Calculated properties

ωB97M-V/SMD//B3LYP-D4 with 12 explicit outer waters and a learned potential's vibrations predicts that the aqueous conversion of [Hf(C6H4O2)2(H2O)3] (pentagonal bipyramidal, singlet, ligand bound by 4 phenolic O) to [Hf(C6H4O2)(C6H5O2)(OH)(H2O)2] (pentagonal bipyramidal, singlet, ligand bound by 3 phenolic O and 1 phenolic OH, protonated at coordinated phenolic O) (balanced by liquid water; ligand, in any protonation state: catecholate) (remark: not checked against measurements; unsure by about 10 kJ/mol) has a ΔG°(25 °C) of 25.0 kJ mol⁻¹.
r2SCAN on HSE06 geometries predicts that Ag incorporated on the Zn sublattice paired with S incorporated on the O sublattice in wurtzite zinc oxide (P6₃mc, no. 186) (charge 0, spin 1/2, about C3v symmetry, nucleus: Zn with 4 O at 1.97 to 2.02 Å, 4.69 Å from the atom with the most spin) (remark: the isotropic part lacks core polarization) has an isotropic hyperfine coupling constant of ⁶⁷Zn of 3.61 MHz and an axial component (A∥ − A_iso)/2 of the ⁶⁷Zn hyperfine tensor of 0.62 MHz.
r²SCAN gives diffusion of interstitial vanadium in titanium diboride (P6/mmm, no. 191) (remark: not checked against measurements) an in-plane migration barrier, (001) plane of 0.80 eV and a migration energy for three-dimensional diffusion of 2.65 eV.
rev-vdW-DF2 gives the reaction Ti(N(CH3)2)3(Cp)* → Ti(cyclo[CCHCHCHCH])(N(CH3)2)3* + H* on Si-terminated C54-TiSi2(111) precovered with 13.2 H per nm² (periodic surface cell of 1.82 square nanometres) (remark: this method missed its lab check on clean surfaces' barriers; the layer has a lower arrangement that the search missed; the surface itself rearranges; counts from the reactant's rearranged layer; the top may be too high, as its layer is in a higher form than the reactant's; the search may have missed a lower arrangement of the layer; may include a further rebuilding of the surface) a transition-state energy referenced to the vapor-phase reactant of 0.36 eV.
ωB97M-V/C-PCM//B3LYP-D4 gives the cleavage of the Y–O bond by aqueous F⁻ in the Y(OH)F(H₂O)-OY(OH)₂(H₂O) cluster model of Y₂O₃ (3 additional explicit water molecules, 1 M etchant, pathway in which the metal first binds the incoming group) (remark: this method missed its lab check; the change with temperature is unreliable; rough, as its top isn't a saddle; the metal has fewer neighbors than in many solids, so may react far more easily than its film; the metal may hold too few waters; ωB97M-V's barriers on metals are below measured ones; forms with a further bridge, which can be much lower, were left out) a base-10 logarithm of the per-bond Eyring rate in s⁻¹ at 80 °C and an etchant concentration of 1 mol L⁻¹ of 5.8.
r2SCAN on HSE06 geometries predicts that La on Hf's site next to N on O's site in HfZrO4 (Pc) (polar orthorhombic phase, Hf and Zr in alternate (001) planes, charge +1, spin 1/2, on the O site with 2 Hf and 2 Zr at a mean 2.19 Å, about C1 symmetry, nucleus: La with 7 O at 2.27 to 2.77 Å and 1 N at 2.64 Å, part of the defect, 2.64 Å from the atom with the most spin) (remark: this charge is never the stable one; the isotropic part lacks core polarization) has an isotropic HFCC for lanthanum-139 of -11.9 MHz and a lanthanum-139 axial hyperfine parameter b (with A∥ = a + 2b) of -3.05 MHz.
TASK gives an O vacancy with added 2 H near the interface of SiO2 on Si0.75Ge0.25(110) strained to Si (a-SiO₂ side of interface 1, d = 0.3 Å) (remark: one site in one model; one charge is only metastable; the same calculation in HSE06 missed its lab check) an ε(0/-1) − E_VBM, Si₀.₇₅Ge₀.₂₅ of 3.67 eV, an ε(0/-2) − E_VBM, Si₀.₇₅Ge₀.₂₅ of 2.55 eV and an ε(-1/-2) − E_VBM, Si₀.₇₅Ge₀.₂₅ of 1.43 eV.
PBEsol ΔSCF on r2SCAN+rVV10 geometries predicts that a surface Hf atom (bonded to 4 O and 2 F, and to O of the adsorbate; 1.0 Å below the adsorbate-free surface's top heavy atom) beside intact adsorbed acetylacetone (enol) on fluorinated monoclinic HfO2(001), with 7.6 bridging F per nm² (coverage 0.95 per nm²) (remark: its lab check passed, but had no case like this; one of several forms of this termination; the surface is metastable, as it has a lower form; less sure for a transition metal in a compound) has a Hf 4f7/2 binding energy shift relative to the substrate peak of 0.12 eV.
G0W0@ωB97X-D3(BJ)//ωB97X-D3(BJ) gives gaseous RhCl4 (name: rhodium tetrachloride) (remark: not checked against measurements) a vertical ionization energy from occupied level 1 (counted from the HOMO, degenerate levels as one) of 10.5 eV, a vertical ionization energy from occupied level 2 (counted from the HOMO, degenerate levels as one) of 10.8 eV, a vertical ionization energy from occupied level 3 (counted from the HOMO, degenerate levels as one) of 11.0 eV, a vertical ionization energy from occupied level 4 (counted from the HOMO, degenerate levels as one) of 11.7 eV, a vertical ionization energy from occupied level 5 (counted from the HOMO, degenerate levels as one) of 11.9 eV and a vertical ionization energy from occupied level 6 (counted from the HOMO, degenerate levels as one) of 12.4 eV.
HSE06 gives a Si vacancy near the interface of HfO2/SiO2 on Si0.75Ge0.25(001) strained to Si (3.1 Å into the Si0.75Ge0.25 from interface 1, the upper (001) face of Si0.75Ge0.25 against SiO2) (remark: one site in one model; a metastable level; the defect moves or rebonds away from this site; a nearby site is lower; a lower state of another sort isn't counted; this method missed its lab check) an ε(-1/-2) − E_VBM, Si₀.₇₅Ge₀.₂₅ of 0.34 eV.
PBEsol ΔSCF on r2SCAN+rVV10 geometries predicts that an Ir atom (in a molecule with no bond to the surface; bonded to 9 C) of intact adsorbed (1,3-cyclohexadiene)(methylcyclopentadienyl)iridium on (101) surface of α-cristobalite SiO₂ with a single-silanol density of 4.9 nm⁻² (surface concentration Γ = 0.61 nm⁻²) (remark: its lab check passed, but had no case like this; its calibration, in a metal, may not carry over; less sure for a transition metal in a compound) has an Ir 4f7/2 binding energy (referenced to the vacuum level of the adsorbate-free surface, calibrated to one measured line) of 66.66 eV.
PBE0-D3(BJ)//ωB97X-D3(BJ) gives the pre-reaction complex of the gas-phase abstraction Al(N(CH₃)₂)3 + CH₃ → Al(CH₃NCH₂)(N(CH₃)₂)2 + CH₄ (spin multiplicity 2) (remark: not checked against measurements) an enthalpy relative to the separated reactants at 298 K of -103.2 kJ mol⁻¹.